Q: What does r2SCAN+D4 give for BiScO3 (0001) (R-3)?
A: The surface energy is 0.2 J/m².

Task: estimate the r2SCAN result for LuIr3B2 (10-10) (P6/mmm).
Answer: surface energy 2.3 J/m²

Q: What does r2SCAN give for Pt7Si3 (321) (Im-3m) (remark: perhaps lowered by a distortion)?
A: The surface energy is 0.7 J/m².

Q: What does r2SCAN give for Ti3Ir9Pt6H2 (010) (C222) (another termination)?
A: The surface energy is 0.8 J/m².

Q: What does r2SCAN+rVV10 give for the (100) surface of La3InB (Pm-3m)?
A: The surface energy is 0.9 J/m².

Q: What does r2SCAN give for Hf2S (0001) (P-3m1)?
A: The surface energy is 1.4 J/m².

Task: estimate the r2SCAN result for Pr2FeCoSi6 (112) (P4mm) (nonmagnetic calculation).
Answer: surface energy 1.4 J/m²

Task: estimate the r2SCAN+rVV10 result for the (120) surface of BaTiO3 (Amm2).
Answer: surface energy 1.7 J/m²

Q: What does r2SCAN give for KAu3Sn3 (012) (Pmmn)?
A: The surface energy is 0.5 J/m².

Q: What does r2SCAN give for the (001) surface of RbPd2P2 (P4/mmm)?
A: The surface energy is 0.3 J/m².

Task: estimate the r2SCAN+rVV10 result for BaNiRuAs2 (001) (P4/nmm) (different cut, spin-unpolarized).
Answer: surface energy 1.0 J/m²

Q: What does r2SCAN give for CaAlSi (0001) (P63/mmc)?
A: The surface energy is 0.9 J/m².

Task: estimate the r2SCAN+rVV10 result for the (221) surface of YPd3S4 (Pm-3n).
Answer: surface energy 1.0 J/m²

Task: estimate the r2SCAN result for PdAu (001) (Pmma).
Answer: surface energy 1.2 J/m²

Q: What does r2SCAN give for Mg3Pt4Zn (001) (P4/mmm) (another termination)?
A: The surface energy is 1.9 J/m².

Task: estimate the PBE result for BaLaRh4 (111) (F-43m).
Answer: surface energy 1.1 J/m²

Q: What does r2SCAN give for Ac2CoRu3B4 (100) (C2) (nonmagnetic calculation)?
A: The surface energy is 1.6 J/m².

Q: What does r2SCAN give for Ru2ZrSb (112) (I4/mmm)?
A: The surface energy is 1.3 J/m².

Task: estimate the PBE result for the (311) surface of LaAu (Fm-3m).
Answer: surface energy 0.8 J/m²

Q: What does r2SCAN+rVV10 give for CsOs2B2 (001) (I4/mmm)?
A: The surface energy is 0.5 J/m².

Q: What does r2SCAN give for the (110) surface of LuRu3C (Pm-3m)?
A: The surface energy is 2.7 J/m².

Q: What does r2SCAN give for YPd2Sn (110) (Fm-3m)?
A: The surface energy is 1.1 J/m².

Task: estimate the r2SCAN result for the (112) surface of Ca4LaO5 (I4/m).
Answer: surface energy 0.7 J/m²

Task: estimate the r2SCAN+rVV10 result for the (102) surface of ThAuAs (Pnma).
Answer: surface energy 0.9 J/m²